First-principles data

Mn11Si5 (Pm-3m), neutral Mn vacancy (next to 8 Mn), 32-atom cell, Si-rich by MACE-MPA-0 (machine-learned potential) -> E_form 1.00 eV
MnMg2Br6 (P-31m, trigonal) by DFT (LDA) -> net magnetic moment μ 0.56 Bohr magnetons per atom